Computed values

hexagonal Laves phase HfAl2, under biaxial strain of -1.6% in the (0001) plane; DFT (PBEsol); cell volume per atom: 17 Å³/atom
ZnSbAsO in #129; SevenNet-0 (machine-learned potential); cell volume per atom: 18 Å³/atom
Hf3ZrO8 in P-4m2, -0.8% biaxial strain in the (110) plane; PET-OMat-S (machine-learned potential); cell volume per atom: 11 Å³/atom
lead-tin yellow type I (Pb2SnO4) in #135, external pressure of 4 GPa; SevenNet-l3i5 (machine-learned potential); cell volume per atom: 17 Å³/atom
PbCdSSe in R3m; DFT (PBEsol); cell volume per atom: 24 Å³/atom
LiMoN2 in #160; SevenNet-l3i5 (machine-learned potential); cell volume per atom: 10 Å³/atom
Hf4Co7Ge6 in #229; DFT (PBE); cell volume per atom: 14 Å³/atom
Zn5STe4 in #160; PET-OMat-S (machine-learned potential); cell volume per atom: 28 Å³/atom